Crystal, Space group, System, Method, Bulk modulus [GPa], experimental value
MgB12S6, No. 166, no spin, PBE, 120, -
CaCrF6, No. 148, -, r2SCAN+U, 13, -
LaVN2, No. 123, -, PBE, 166, -
SmRu2SiN, Cmcm, -, PBE, 185, -
Ir2S3 (iridium(III) sulfide), No. 60, no spin, r²SCAN, 191, -
rock-salt lutetium monotelluride, -, -, r²SCAN, 72, -
RaB6, No. 221, no spin, PBE, 142, -
ScW2Re2B5, Cmcm, -, r²SCAN, 318, -
NbCuSiH, No. 129, -, r²SCAN, 171, -
Sc2InCl5F2, No. 10, -, r2SCAN+rVV10, 21, -
MoSi3N4F4, No. 147, -, r2SCAN+rVV10, 60, -
CePdGe2, Cmcm, -, r²SCAN, 94, -
TiNi2Rh, No. 123, -, r²SCAN, 220, -
Li2Hf2As3, No. 166, -, r²SCAN, 78, -
Pt6Sn2Si, No. 189, -, r²SCAN, 182, -
TmNi3BeB, No. 191, -, PBE, 154, -
PaZrAs2, No. 166, no spin, r²SCAN, 123, -
Er2Yb3Mg4, No. 107, -, PBE, 31, -
DyMg8, No. 139, -, PBE, 37, -
BaGdMnAsTe2, Cmcm, -, r²SCAN, 41, -
LaNiSb, P63/mmc, -, r²SCAN, 87, -
CsNbMo2S6, Pmm2, -, r2SCAN+rVV10, 39, -
RbBi2CuTe4, No. 63, -, r2SCAN+rVV10, 34, -
BP (boron phosphide), No. 225, -, PBE, 160, "BP (cubic, F-43m): bulk modulus 165 GPa"